Computed values

When a Cr-for-Ag substitution (CrAg) in delafossite AlAgO₂ in R3̄m (7.69% Cr doping) is calculated with PBEsol+DMFT, the largest lasting moment of a d shell in the paramagnet is 4.621 μB and the largest instantaneous moment of a d shell is 4.663 μB.
We ran r²SCAN on a neutral Al vacancy defect (VAl) in Al₂Cu₂AgPt₃ in Pmmm (32-atom supercell, elemental reference states) and found that its defect formation energy is 2.08 eV.